First-principles data

Within r2SCAN ΔSCF on r2SCAN+rVV10 geometries, a C atom (in C10H29N4Ta; bonded to 3 H and N; one of 6 alike) of reacted Ta(NtBu)(NMe2)3 (turned into C10H29N4Ta (with H2 from the slab, on O)) on α-cristobalite SiO2(101) with 4.9 single silanols per nm² (coverage 0.61 per nm²) (remark: not checked against measurements; other products may be lower) is found to have a core-level C 1s binding-energy shift (relative to C bonded to 3 H and N in gaseous Ta(NtBu)(NMe2)3, a mean over 6 such atoms) of 0.63 eV, an initial-state part of the C 1s shift (relative to C bonded to 3 H and N in gaseous Ta(NtBu)(NMe2)3, a mean over 6 such atoms) of 1.14 eV and a final-state (screening) part of the C 1s shift (relative to C bonded to 3 H and N in gaseous Ta(NtBu)(NMe2)3, a mean over 6 such atoms) of -0.51 eV. Within r2SCAN ΔSCF on r2SCAN+rVV10 geometries, a C atom (bonded to 3 H and C; one of 2 alike) of intact adsorbed AlMe2(OiPr) on clean monoclinic HfO₂(001) slab (adsorbed at an areal density of 0.95/nm²) (remark: not checked against measurements; the surface is metastable, as it has a lower form; at best metastable, as a reacted form is lower; a bond of the surface opens) is found to have a carbon 1s core-electron binding energy shift (ΔCEBE) relative to C bonded to 3 H and one C in gaseous (CH3)2AlOCH(CH3)2 of -0.18 eV, an initial-state part of the C 1s shift (relative to C bonded to 3 H and C in gaseous AlMe2(OiPr)) of 0.78 eV and a final-state effect on the C 1s binding-energy shift with respect to C bonded to 3 H and C in gaseous dimethylaluminum isopropoxide of -0.96 eV.